Relaxed structures from a DFT study of an ordered monolayer of the phosphonic acid C6H7O3P (R-PO(OH)2 → RPO3H* + ½ H2, R = phenyl) on bare Ir(111)

They can include metastable forms, forms that only their symmetry keeps from distorting, and reference structures, such as a clean host or a free molecule. Many lattices were held, and may come from another functional. Learned potentials proposed many of the starting structures, and made any amorphous part.

A slab (12 C, 12 H, 24 Ir, 6 O and 2 P atoms), relaxed in rev-vdW-DF2 with the first 12 atoms held:
56
Lattice="-8.1328 0 0 0 -4.6954 0 0 0 36" pbc="T T F"
Ir -5.422 -3.13 1
Ir -2.711 -3.13 1
Ir 0 -3.13 1
Ir -6.777 -0.783 1
Ir -4.066 -0.783 1
Ir -1.355 -0.783 1
Ir -6.777 -3.913 3.213
Ir -4.066 -3.913 3.213
Ir -1.355 -3.913 3.213
Ir -5.422 -1.565 3.213
Ir -2.711 -1.565 3.213
Ir 0 -1.565 3.213
Ir -6.769 -2.352 5.443
Ir -4.063 -2.36 5.439
Ir -1.357 -2.358 5.419
Ir -5.422 -0.009 5.418
Ir 0 -0.015 5.435
Ir -2.703 -0.006 5.452
Ir -8.125 -3.129 7.589
Ir -5.427 -3.121 7.625
Ir -2.717 -3.136 7.643
Ir -6.792 -0.791 7.627
Ir -4.056 -0.779 7.599
Ir -1.357 -0.775 7.637
O -5.368 -3.215 9.821
O -2.717 -3.038 9.827
O -1.296 -0.88 9.842
O -6.79 -0.702 9.788
O -4.272 -0.813 10.027
H -0.445 -4.179 10.115
O -0.203 -3.189 10.141
H -4.487 -1.807 10.067
P -5.599 -4.631 10.342
P -1.512 -2.291 10.393
C -5.759 -4.557 12.125
H -2.969 -0.452 12.101
C -1.674 -2.179 12.181
H -7.098 -1.553 12.197
H -4.437 -2.856 12.363
H -0.381 -3.869 12.586
C -2.488 -1.187 12.749
C -6.581 -0.788 12.78
C -5.082 -3.58 12.866
C -1.029 -3.102 13.015
C -2.664 -1.139 14.131
C -6.734 -0.726 14.165
C -5.238 -3.526 14.251
C -1.206 -3.045 14.397
H -3.299 -0.364 14.562
H -7.382 -1.449 14.664
H -4.716 -2.754 14.818
C -6.066 -4.443 14.901
H -0.703 -3.777 15.032
C -2.028 -2.067 14.957
H -6.191 -4.393 15.987
H -2.17 -2.023 16.041

A slab (12 C, 12 H, 24 Ir, 6 O and 2 P atoms), relaxed in rev-vdW-DF2 with the first 12 atoms held:
56
Lattice="-8.1328 0 0 0 -4.6954 0 0 0 36" pbc="T T F"
Ir -5.422 -3.13 1
Ir -2.711 -3.13 1
Ir 0 -3.13 1
Ir -6.777 -0.783 1
Ir -4.066 -0.783 1
Ir -1.355 -0.783 1
Ir -6.777 -3.913 3.213
Ir -4.066 -3.913 3.213
Ir -1.355 -3.913 3.213
Ir -5.422 -1.565 3.213
Ir -2.711 -1.565 3.213
Ir 0 -1.565 3.213
Ir -6.767 -2.351 5.444
Ir -4.063 -2.361 5.439
Ir -1.357 -2.357 5.42
Ir -5.423 -0.007 5.42
Ir 0.001 -0.015 5.435
Ir -2.702 -0.005 5.452
Ir -8.126 -3.128 7.588
Ir -5.426 -3.121 7.626
Ir -2.716 -3.136 7.645
Ir -6.791 -0.791 7.629
Ir -4.056 -0.779 7.599
Ir -1.358 -0.776 7.639
O -5.368 -3.213 9.823
O -2.718 -3.038 9.83
O -1.298 -0.88 9.845
O -6.79 -0.7 9.789
O -4.274 -0.814 10.037
H -0.45 -4.179 10.116
O -0.206 -3.189 10.143
H -4.493 -1.808 10.072
P -5.599 -4.629 10.345
P -1.514 -2.29 10.396
C -5.761 -4.557 12.127
H -2.973 -0.461 12.135
C -1.67 -2.185 12.185
H -7.096 -1.557 12.191
H -4.442 -2.855 12.374
H -0.37 -3.875 12.563
C -2.483 -1.203 12.77
C -6.577 -0.796 12.779
C -5.081 -3.586 12.875
C -1.016 -3.115 13.005
C -2.651 -1.172 14.154
C -6.72 -0.75 14.166
C -5.226 -3.548 14.261
C -1.184 -3.074 14.389
H -3.286 -0.404 14.598
H -7.362 -1.479 14.662
H -4.701 -2.781 14.833
C -6.045 -4.476 14.907
H -0.671 -3.809 15.012
C -2.006 -2.106 14.966
H -6.159 -4.44 15.995
H -2.141 -2.076 16.051

A slab (12 C, 12 H, 24 Ir, 6 O and 2 P atoms), relaxed in rev-vdW-DF2 with the first 12 atoms held:
56
Lattice="-1.3555 7.0432 0 -5.4218 0 0 0 0 36" pbc="T T F"
Ir -5.422 1.565 1
Ir -2.711 1.565 1
Ir -4.066 3.913 1
Ir -1.355 3.913 1
Ir -5.422 6.261 1
Ir -2.711 6.261 1
Ir -4.066 0.782 3.213
Ir -1.355 0.782 3.213
Ir -5.422 3.13 3.213
Ir -2.711 3.13 3.213
Ir -4.066 5.478 3.213
Ir -1.355 5.478 3.213
Ir -5.414 0.002 5.431
Ir -2.712 0.006 5.431
Ir -1.354 2.348 5.426
Ir -4.06 2.352 5.441
Ir -5.425 4.692 5.447
Ir -2.712 4.691 5.432
Ir -5.42 1.548 7.605
Ir -2.708 1.558 7.624
Ir -4.067 3.914 7.636
Ir -1.362 3.922 7.636
Ir -5.423 6.266 7.629
Ir -2.698 6.263 7.589
O -5.363 6.252 9.747
O -2.622 1.56 9.754
O -4.146 3.943 9.916
O -1.422 3.87 9.893
O -5.491 1.753 10.021
H -4.797 2.507 10.056
H -2.149 5.273 10.143
O -2.824 6.037 10.202
P -1.512 2.404 10.354
P -4.288 5.4 10.402
H -6.575 6.407 11.883
H -3.664 1.426 12.009
C -1.685 2.276 12.134
C -4.632 5.497 12.165
H -5.135 3.046 12.575
C -5.854 6.027 12.61
C -2.87 1.765 12.677
H -2.729 4.655 12.767
C -0.646 2.666 12.988
C -3.685 5.062 13.101
C -6.121 6.101 13.977
C -3.017 1.686 14.061
H -1.644 6.533 14.314
C -0.799 2.573 14.371
H -3.942 1.297 14.477
C -3.957 5.146 14.467
C -1.989 2.089 14.91
C -5.179 5.658 14.906
H -5.408 2.889 15.025
H -3.21 4.8 15.186
H -2.115 2.019 15.994
H -5.391 5.724 15.977

A slab (12 C, 12 H, 24 Ir, 6 O and 2 P atoms), relaxed in rev-vdW-DF2 with the first 12 atoms held:
56
Lattice="-8.1328 0 0 0 -4.6954 0 0 0 36" pbc="T T F"
Ir -5.422 -3.13 1
Ir -2.711 -3.13 1
Ir 0 -3.13 1
Ir -6.777 -0.783 1
Ir -4.066 -0.783 1
Ir -1.355 -0.783 1
Ir -6.777 -3.913 3.213
Ir -4.066 -3.913 3.213
Ir -1.355 -3.913 3.213
Ir -5.422 -1.565 3.213
Ir -2.711 -1.565 3.213
Ir 0 -1.565 3.213
Ir -6.765 -2.355 5.439
Ir -4.068 -2.357 5.422
Ir -1.361 -2.348 5.44
Ir -8.131 -0.009 5.427
Ir -5.428 -0.006 5.438
Ir -2.704 -0.002 5.442
Ir -8.128 -3.136 7.586
Ir -5.435 -3.148 7.647
Ir -2.704 -3.135 7.631
Ir -6.774 -0.795 7.632
Ir -4.06 -0.785 7.587
Ir -1.363 -0.777 7.649
O -5.338 -3.282 9.823
O -2.752 -3.075 9.792
O -6.818 -0.853 9.795
O -1.271 -0.641 9.822
H -1.156 -3.134 10.169
O -4.236 -1.041 10.233
H -5.217 -0.783 10.155
O -0.176 -2.879 10.264
P -4.085 -2.628 10.401
P -0.019 -1.291 10.409
H -6.7 -3.973 11.947
H -2.643 -4.631 11.964
C -3.951 -2.92 12.169
C -8.018 -0.977 12.174
C -7.212 -4.631 12.655
C -3.15 -3.961 12.663
H -1.15 -2.645 12.714
H -5.21 -1.242 12.687
C -4.601 -2.062 13.065
C -0.538 -1.821 13.08
C -7.059 -4.456 14.031
C -2.999 -4.118 14.041
H -6.422 -3.653 14.399
C -4.45 -2.229 14.441
H -2.367 -0.225 14.419
C -0.387 -1.637 14.454
C -3.642 -3.255 14.931
C -7.708 -0.608 14.932
H -0.894 -2.315 15.145
H -4.954 -1.541 15.123
H -3.511 -3.384 16.01
H -7.578 -0.463 16.008

A slab (12 C, 12 H, 28 Ir, 6 O and 2 P atoms), relaxed in rev-vdW-DF2 with the first 14 atoms held:
60
Lattice="-9.4882 -2.3477 0 0 -4.6954 0 0 0 36" pbc="T T F"
Ir -6.777 -5.478 1
Ir -4.066 -5.478 1
Ir -8.133 -3.13 1
Ir -5.422 -3.13 1
Ir -2.711 -3.13 1
Ir 0 -3.13 1
Ir -1.355 -0.783 1
Ir -8.133 -6.261 3.213
Ir -6.777 -3.913 3.213
Ir -4.066 -3.913 3.213
Ir -1.355 -3.913 3.213
Ir -5.422 -1.565 3.213
Ir -2.711 -1.565 3.213
Ir 0 -1.565 3.213
Ir -8.135 -4.701 5.438
Ir -5.436 -4.691 5.445
Ir -2.709 -4.696 5.414
Ir -0.008 -4.689 5.449
Ir -4.067 -2.352 5.422
Ir -6.777 -2.347 5.431
Ir -1.351 -2.347 5.431
Ir -4.058 -5.474 7.57
Ir -8.132 -3.131 7.579
Ir -2.73 -3.131 7.609
Ir -1.358 -0.778 7.638
Ir -9.466 -5.483 7.656
Ir -6.78 -5.476 7.661
Ir -5.409 -3.127 7.654
O -6.866 -5.64 9.804
O -9.484 -5.339 9.822
O -5.33 -3.018 9.835
O -1.52 -0.892 9.882
O -2.536 -3.222 9.952
H -2.287 -4.211 10.051
H -4.748 -4.427 10.36
P -1.243 -2.317 10.365
P -5.716 -1.676 10.49
O -4.468 -5.381 10.596
H -7.501 -3.681 11.552
H -9.294 -6.356 12.213
C -1.246 -2.397 12.152
C -6.153 -2.095 12.179
C -7.07 -3.138 12.401
H -2.713 -0.825 12.377
C -0.475 -3.373 12.799
C -2.109 -1.575 12.892
H -4.894 -5.29 13.088
C -5.587 -1.419 13.267
C -7.401 -3.493 13.707
H -8.107 -4.305 13.882
C -0.569 -3.521 14.183
C -2.195 -1.73 14.275
C -5.917 -1.789 14.572
H -9.458 -6.632 14.682
C -6.821 -2.828 14.792
C -1.428 -2.703 14.921
H -2.859 -1.082 14.851
H -5.473 -5.951 15.416
H -7.078 -3.124 15.812
H -1.501 -2.825 16.005

A slab (12 C, 12 H, 28 Ir, 6 O and 2 P atoms), relaxed in rev-vdW-DF2 with the first 14 atoms held:
60
Lattice="-9.4882 -2.3477 0 0 -4.6954 0 0 0 36" pbc="T T F"
Ir -6.777 -5.478 1
Ir -4.066 -5.478 1
Ir -8.133 -3.13 1
Ir -5.422 -3.13 1
Ir -2.711 -3.13 1
Ir 0 -3.13 1
Ir -1.355 -0.783 1
Ir -8.133 -6.261 3.213
Ir -6.777 -3.913 3.213
Ir -4.066 -3.913 3.213
Ir -1.355 -3.913 3.213
Ir -5.422 -1.565 3.213
Ir -2.711 -1.565 3.213
Ir 0 -1.565 3.213
Ir -8.129 -4.699 5.408
Ir -2.71 -4.696 5.44
Ir -4.065 -2.354 5.443
Ir -6.768 -2.347 5.432
Ir -0.005 -0.001 5.407
Ir -5.428 -4.694 5.453
Ir -1.368 -2.343 5.451
Ir -9.466 -5.475 7.586
Ir -4.06 -5.48 7.587
Ir -8.147 -3.138 7.57
Ir -6.802 -5.48 7.652
Ir -5.423 -3.13 7.656
Ir -2.71 -3.13 7.663
Ir -1.328 -0.78 7.661
O -6.975 -5.654 9.778
O -2.762 -3.291 9.795
O -5.467 -3.065 9.811
O -1.175 -0.659 9.868
H -0.59 -2.067 10.293
H -4.776 -4.506 10.356
P -1.588 -3.997 10.473
O -0.312 -3.037 10.45
P -5.838 -1.718 10.468
O -4.559 -5.472 10.578
H -7.602 -3.76 11.462
C -6.336 -2.13 12.139
C -2.006 -4.258 12.198
H -3.483 -2.679 12.236
C -7.245 -3.186 12.324
H -0.602 -1.186 12.459
C -2.969 -3.449 12.817
C -1.335 -0.54 12.944
H -5.132 -5.303 13.096
C -5.85 -6.113 13.243
C -7.657 -3.519 13.613
H -8.335 -4.364 13.76
C -3.254 -3.623 14.172
C -1.609 -0.696 14.302
C -6.282 -1.75 14.528
H -4.009 -2.995 14.646
C -7.184 -2.8 14.714
C -2.57 -4.587 14.917
H -1.085 -1.464 14.876
H -5.908 -5.879 15.386
H -7.514 -3.066 15.722
H -2.793 -4.715 15.98

A slab (12 C, 12 H, 28 Ir, 6 O and 2 P atoms), relaxed in rev-vdW-DF2 with the first 14 atoms held:
60
Lattice="-9.4882 -2.3477 0 0 -4.6954 0 0 0 36" pbc="T T F"
Ir -6.777 -5.478 1
Ir -4.066 -5.478 1
Ir -8.133 -3.13 1
Ir -5.422 -3.13 1
Ir -2.711 -3.13 1
Ir 0 -3.13 1
Ir -1.355 -0.783 1
Ir -8.133 -6.261 3.213
Ir -6.777 -3.913 3.213
Ir -4.066 -3.913 3.213
Ir -1.355 -3.913 3.213
Ir -5.422 -1.565 3.213
Ir -2.711 -1.565 3.213
Ir 0 -1.565 3.213
Ir -8.139 -4.7 5.404
Ir -5.415 -4.699 5.428
Ir -2.717 -4.696 5.449
Ir -0.01 -4.694 5.425
Ir -6.769 -2.352 5.405
Ir -1.356 -2.343 5.448
Ir -4.07 -2.346 5.471
Ir -9.452 -5.473 7.633
Ir -6.802 -5.483 7.58
Ir -8.119 -3.136 7.563
Ir -2.719 -3.117 7.616
Ir -1.347 -0.774 7.639
Ir -4.074 -5.476 7.676
Ir -5.451 -3.129 7.655
O -9.33 -5.596 9.768
O -5.634 -3.261 9.838
O -1.337 -0.68 9.84
O -4.09 -5.342 9.868
O -2.359 -3.059 10.12
H -2.108 -2.07 10.124
H -6.302 -1.862 10.243
O -6.573 -5.584 10.376
P -1.04 -3.968 10.371
P -5.303 -4.629 10.47
H -3.757 -2.64 11.903
H -8.759 -4.856 12.09
C -0.769 -4.066 12.139
C -5.089 -4.306 12.228
H -2.206 -0.954 12.477
C -9.317 -5.55 12.723
C -4.259 -3.257 12.652
H -6.428 -5.884 12.86
C -1.477 -4.977 12.936
C -5.768 -5.077 13.183
C -4.085 -3.009 14.011
C -9.102 -5.593 14.101
H -3.438 -2.192 14.332
C -1.245 -0.325 14.31
C -5.599 -4.814 14.544
H -8.387 -4.905 14.554
C -0.32 -4.153 14.893
H -1.783 -1.043 14.933
C -4.751 -3.786 14.96
H -6.121 -5.429 15.281
H -0.146 -4.187 15.972
H -4.614 -3.586 16.026

A slab (12 C, 12 H, 32 Ir, 6 O and 2 P atoms), relaxed in rev-vdW-DF2 with the first 16 atoms held:
64
Lattice="-6.7773 -2.3477 0 1.3555 -7.0432 0 0 0 36" pbc="T T F"
Ir -5.422 -7.826 1
Ir -2.711 -7.826 1
Ir -4.066 -5.478 1
Ir -1.355 -5.478 1
Ir -5.422 -3.13 1
Ir -2.711 -3.13 1
Ir 0 -3.13 1
Ir -1.355 -0.783 1
Ir -4.066 -8.608 3.213
Ir -5.422 -6.261 3.213
Ir -2.711 -6.261 3.213
Ir 0 -6.261 3.213
Ir -4.066 -3.913 3.213
Ir -1.355 -3.913 3.213
Ir -2.711 -1.565 3.213
Ir 0 -1.565 3.213
Ir -4.08 -7.041 5.411
Ir -1.364 -7.03 5.41
Ir -5.431 -4.682 5.411
Ir -0.012 -4.695 5.435
Ir -4.077 -2.346 5.435
Ir -1.368 -2.344 5.41
Ir -5.421 -9.376 5.455
Ir -2.712 -4.68 5.453
Ir -2.718 -7.812 7.583
Ir -4.073 -5.489 7.589
Ir -0.005 -3.116 7.583
Ir -1.36 -0.794 7.59
Ir -5.417 -7.809 7.653
Ir -1.365 -5.502 7.666
Ir -5.427 -3.153 7.674
Ir -2.704 -3.114 7.652
O -5.525 -7.541 9.762
O -1.307 -5.63 9.849
O -2.768 -2.837 9.753
O -5.333 -3.254 9.871
P 0.075 -5.813 10.527
H -2.757 -5.251 10.524
P -3.945 -3.417 10.549
H -0.07 -0.582 10.497
O 0.352 -7.353 10.787
O -3.661 -4.943 10.874
H -3.592 -7.843 11.153
H 0.169 -3.042 11.17
C -3.239 -8.284 12.091
C -0.028 -4.986 12.11
C 0.053 -3.583 12.114
C -4.058 -2.541 12.107
C -3.342 -7.563 13.279
H -0.253 -6.781 13.296
H -3.78 -6.561 13.261
C -0.183 -5.691 13.311
H -3.169 -4.104 13.31
C -3.603 -3.101 13.307
C 0.004 -2.892 13.323
H 0.079 -1.801 13.327
C -2.903 -8.13 14.48
C -0.243 -4.989 14.517
C -0.139 -3.596 14.524
C -3.705 -2.37 14.492
H -2.993 -7.566 15.412
H -3.351 -2.807 15.429
H -0.361 -5.536 15.456
H -0.175 -3.051 15.471

A slab (12 C, 12 H, 32 Ir, 6 O and 2 P atoms), relaxed in rev-vdW-DF2 with the first 16 atoms held:
64
Lattice="-10.8437 0 0 0 -4.6954 0 0 0 36" pbc="T T F"
Ir -8.133 -3.13 1
Ir -5.422 -3.13 1
Ir -2.711 -3.13 1
Ir 0 -3.13 1
Ir -9.488 -0.783 1
Ir -6.777 -0.783 1
Ir -4.066 -0.783 1
Ir -1.355 -0.783 1
Ir -9.488 -3.913 3.213
Ir -6.777 -3.913 3.213
Ir -4.066 -3.913 3.213
Ir -1.355 -3.913 3.213
Ir -8.133 -1.565 3.213
Ir -5.422 -1.565 3.213
Ir -2.711 -1.565 3.213
Ir 0 -1.565 3.213
Ir -9.48 -2.342 5.438
Ir -6.782 -2.346 5.413
Ir -4.058 -2.343 5.438
Ir -1.36 -2.346 5.414
Ir -10.836 0 5.42
Ir -5.414 -0.001 5.42
Ir -8.143 -4.687 5.459
Ir -2.721 -4.687 5.459
Ir -8.107 -3.125 7.648
Ir -5.429 -3.136 7.583
Ir -2.685 -3.124 7.648
Ir -0.007 -3.135 7.583
Ir -6.756 -0.777 7.582
Ir -1.333 -0.777 7.581
Ir -9.501 -0.779 7.669
Ir -4.08 -0.779 7.669
O -7.91 -2.9 9.749
O -2.488 -2.904 9.748
O -9.563 -0.899 9.853
O -4.141 -0.903 9.852
H -9.978 -4.131 10.521
H -4.555 -4.135 10.52
P -9.011 -2.177 10.539
P -3.589 -2.181 10.538
O -10.185 -3.195 10.859
O -4.762 -3.199 10.859
H -6.927 -0.315 11.03
H -1.516 -0.304 11.028
C -7.247 -0.699 12.004
C -1.827 -0.699 12.001
C -8.299 -1.629 12.086
C -2.875 -1.633 12.084
H -5.818 -4.221 13.096
H -0.393 -4.225 13.091
C -6.627 -0.255 13.169
C -1.198 -0.263 13.164
C -8.727 -2.102 13.331
C -3.291 -2.117 13.329
H -9.543 -2.826 13.387
H -4.103 -2.845 13.385
C -1.611 -0.75 14.408
C -7.052 -0.73 14.413
C -2.658 -1.671 14.491
C -8.103 -1.648 14.495
H -6.565 -0.376 15.325
H -1.116 -0.404 15.319
H -2.981 -2.052 15.463
H -8.435 -2.019 15.468

A slab (12 C, 12 H, 32 Ir, 6 O and 2 P atoms), relaxed in rev-vdW-DF2 with the first 16 atoms held:
64
Lattice="-6.7773 -2.3477 0 1.3555 -7.0432 0 0 0 36" pbc="T T F"
Ir -5.422 -7.826 1
Ir -2.711 -7.826 1
Ir -4.066 -5.478 1
Ir -1.355 -5.478 1
Ir -5.422 -3.13 1
Ir -2.711 -3.13 1
Ir 0 -3.13 1
Ir -1.355 -0.783 1
Ir -4.066 -8.608 3.213
Ir -5.422 -6.261 3.213
Ir -2.711 -6.261 3.213
Ir 0 -6.261 3.213
Ir -4.066 -3.913 3.213
Ir -1.355 -3.913 3.213
Ir -2.711 -1.565 3.213
Ir 0 -1.565 3.213
Ir -4.069 -7.037 5.433
Ir 1.342 -7.042 5.413
Ir -5.425 -4.693 5.418
Ir -2.722 -4.698 5.435
Ir -0.023 -4.704 5.415
Ir -4.07 -2.33 5.419
Ir -1.363 -2.337 5.412
Ir -1.357 -7.042 5.477
Ir -2.723 -7.852 7.649
Ir -5.439 -7.824 7.583
Ir -4.097 -5.464 7.639
Ir -5.416 -3.137 7.594
Ir -2.711 -3.124 7.586
Ir 0 -3.14 7.587
Ir -1.34 -5.454 7.674
Ir -1.321 -0.805 7.668
O -2.801 -7.735 9.804
O -4.095 -5.492 9.757
O -1.18 -1.051 9.795
O -1.534 -5.511 9.864
H -5.019 -1.835 10.226
P -2.858 -6.242 10.277
O -5.512 -2.728 10.434
H -0.203 -5.68 10.609
P -0.264 -0.365 10.797
O 0.699 -5.907 11.064
H -0.65 -3.184 11.266
C -2.978 -6.276 12.062
H -4.019 -4.379 12.144
C -0.561 -2.696 12.242
H -1.99 -8.196 12.268
C -0.388 -1.305 12.315
C -3.608 -5.211 12.724
C -2.471 -7.364 12.79
H -0.757 -4.53 13.359
C -0.627 -3.446 13.416
H 1.21 -6.627 13.61
C -0.279 -0.669 13.56
C -3.721 -5.235 14.113
C -2.594 -7.381 14.18
H -4.218 -4.41 14.628
H -2.197 -8.228 14.746
C -0.534 -2.812 14.658
C -0.358 -1.427 14.73
C -3.216 -6.318 14.84
H -0.597 -3.402 15.575
H -0.288 -0.932 15.702
H -3.313 -6.335 15.928
